Calculated properties

* Bi4Te5S (R-3m): r2SCAN (remark: without spin-orbit coupling) computed bandgap 0.68 eV
* Pu2Si3 (No. 63): r2SCAN theoretical density 9.39 g/cm³, ΔE vs. competing phases -1 meV atom⁻¹, atomisation energy per atom 4.74 eV/atom, DOS at the Fermi level 0.48 per eV per atom [observed: Pu2Si3 (pseudo AlB2 type, P6/mmm): density 8.77 g/cm³ (from X-ray cell)]